{"formula": "amorphous indium-zinc oxide (1:1 In:Zn)", "case": "O atom (bonded to 2 In and 1 Zn; 3.07 Å from the defect) at an O vacancy (charge +2; the missing O was bonded to 4 In; nearest metals In at 1.8 Å, In at 2.3 Å, In at 2.7 Å, In at 2.7 Å and In at 3.4 Å)", "xc": "r²SCAN", "remark": "such values missed their lab check; a learned potential made the glass; the structure isn't a minimum in HSE06; includes a lasting rearrangement of the glass", "¹⁷O quadrupolar coupling constant C_Q [MHz]": 5.85, "asymmetry η_Q of the quadrupole coupling tensor": 0.55}